Calculated properties

1. Pd3Ag13 in Amm2, orthorhombic, substitutional zinc on the silver site (site 4 of 7), site fraction 1/26: PBEsol substitution energy E_sub -0.23 eV
2. Ta2Co in I4/mcm, tetragonal, substitutional lead on the cobalt site, site fraction 1/8: MS-B86bl (remark: doubtful: it includes the strain energy of another functional's geometry) substitution energy E_sub 3.00 eV
3. Ca2MgAg4Al3 in P-4m2: PBEsol E_form -0.25 eV atom⁻¹
4. HfZrAg in I4mm, tetragonal: HISS density of states within about 0.2 eV of the Fermi energy 0.304 states/eV per atom, mean magnitude of the group velocity on the Fermi surface 5.758 10⁵ m/s
5. PtPdV6SiGe3 in Pm, monoclinic: PBEsol E_form -0.36 eV atom⁻¹
6. Co2PdNi3 in C2/m, (100) surface, 8.2 Å film: r2SCAN theoretical bandgap 0.00 eV
7. SrCa2In2Ge (010) surface in Cmcm, orthorhombic, d_slab = 17.5 Å: PET-MAD-S 1.6 (machine-learned potential) E_surf 0.46 J/m^2
8. VFePtPd in I-4m2, tetragonal: SevenNet-l3i5 (machine-learned potential) minimum optical phonon frequency ω_min at the Γ point (imaginary modes negative) -102.8 cm-1